Computed values

Task: estimate the r2SCAN+rVV10 result for SiMe2(NMe2)2 adsorbed on Ru(0001), with a full layer of H in fcc hollows (coverage 0.99 per nm², intact) (remark: at best metastable, as a reacted form is lower in r2SCAN+rVV10).
Answer: shortest nonbonded distance from adsorbate N to surface Ru 3.46 Å, largest change in Si-N bond length on adsorption 0.031 Å, largest change in C-N bond length on adsorption 0.015 Å and largest change in C-H bond length on adsorption 0.014 Å